Ti2Pd2AlSb (I-42d)
functional: MACE-MPA-0 (machine-learned potential)
bulk modulus: 105 GPa

Cu3AsSe4 (P-43m), phosphorus-on-arsenic substitution, 1 in 8
functional: DFT (r2SCAN)
ΔE_sub: 0.1 eV

K2SrZn2S4 (C2/m), (010) face, 8.0 Å film
functional: r2SCAN+D3(BJ)-ATM
conduction band minimum below the vacuum level: 2.4 eV

Rb2In2As2O (C2/m), (010) face, 4.3 Å film
functional: DFT (r2SCAN)
calculated minimum direct band gap: 0.945 eV